Simulation summary

Within HSE, intermetallic RuNiCuAl3 (#99) (remark: without LO-TO splitting) is found to have a highest zone-center phonon of 389 cm-1.